Compound, Space group, expt., Method, Electronic permittivity
CaCuP2O7, P2_1/c, -, BLYP, 3.52
copper metaborate CuB2O4, -, -, BLYP, 5.07
hedenbergite (CaFeSi2O6), -, -, PBE0, 2.99
chalcopyrite CdSnP2, I-42d, "electronic permittivity = 10 (chalcopyrite, 300 K, unpolarized, infrared)", PBE+D3, 12.7
fergusonite lanthanum niobate, C2/c, -, PBE, 4.60
orthorhombic bismuth(III) sulfide, -, electronic permittivity = 10.9 (orthorhombic), B3LYP, 8.19
zinc-blende AlAs, F-43m, electronic permittivity = 8.16 (zincblende), HSE06, 8.17
β-silver(I) molybdate, -, -, HSE06, 4.09